First-principles data

Within r²SCAN-D4/SMD//B3LYP-D4 with no outer waters, the formation of [Ca(NH2OH)(H2O)7]²⁺ from [Ca(H2O)9]²⁺ and NH2OH with release of 2 H2O in aqueous solution (ligand, in any protonation state: hydroxylamine) (remark: the same calculation in ωB97M-V/SMD missed its lab check; the method's mean absolute error on like measurements is 8.8 log units) is found to have a log₁₀ K_bind (25 °C) of 1.5.